Calculated properties

Compound; System; Functional; Remark; Free-hole count per dopant
BAs (F-43m) with Mg on 3.12% of the B sites (1.1×10²¹ cm⁻³); periodic array of neutral dopants, at the undoped r2SCAN lattice, no spin-orbit coupling; r²SCAN; not checked against measurements; 1